First-principles data

## LTA-type zeolite SiO$_2$
r²SCAN results
density: 1.42 g/cm³
observed: SiO2 (hexagonal): density 2650 kg/m³ (298 K)

## Sc$_2$YS$_2$ (R$\bar{3}$m)
r²SCAN results
density: 3.82 g/cm³

## CsCaVO4 (P21/m)
r²SCAN results
remark: elastically unstable
density: 3.65 g/cm³

## Nb$_3$Ti$_2$Ge$_3$ (Cmcm)
r²SCAN results
density: 7.55 g/cm³

## InNd3S6 (Pnnm)
r²SCAN results
density: 5.32 g/cm³

## Al$_8$Zn$_5$Mo (I$\bar{4}$m2)
r²SCAN results
density: 4.68 g/cm³

## CeRh6Si4 (P-6m2)
r²SCAN results
density: 9.05 g/cm³

## Au$_4$Pt$_3$Ca$_2$ (Fmmm)
r²SCAN results
density: 14.1 g/cm³

## W3Te2Se2S2 (P3m1)
r2SCAN+rVV10 results
density: 8.66 g/cm³

## PmPuN2I (P21/m)
r²SCAN results
density: 7.66 g/cm³

## Ac2Pu2O7 (Fd-3m)
r²SCAN results
density: 9.58 g/cm³

## GaBiSrO$_5$ (C2/c)
r²SCAN results
remark: elastically unstable
density: 6.41 g/cm³

## InYO$_3$ (R$\bar{3}$c)
r²SCAN results
density: 6.32 g/cm³

## Yb$_2$BaSi$_3$O$_{10}$ (P2$_1$/m)
r²SCAN results
density: 5.69 g/cm³

## Ga$_2$Cr$_5$V (P$\bar{4}$m2)
r²SCAN results
density: 7.74 g/cm³

## VSi2O6 (C2/c)
r2SCAN+U results
density: 3.30 g/cm³

## BeCeH$_5$ (Imm2)
r²SCAN results
density: 4.47 g/cm³

## Pb$_3$FeCa$_5$ (P6$_3$/mcm)
r²SCAN results
density: 5.53 g/cm³

## ZnSrSb$_2$ (Pnma)
r2SCAN+rVV10 results
density: 5.96 g/cm³

## ScGeF7 (P21/m)
r²SCAN results
density: 3.80 g/cm³

## V$_2$O$_5$H (C2/m)
r2SCAN+U results
density: 3.24 g/cm³

## BaFe$_2$O$_7$B$_2$ (R32)
r2SCAN+U results
density: 3.26 g/cm³

## Zn$_4$Au$_3$PtLa$_2$ (P$\bar{4}$m2)
r²SCAN results
density: 10.8 g/cm³

## ZnIrFeTa (F$\bar{4}$3m)
r²SCAN results
density: 14.4 g/cm³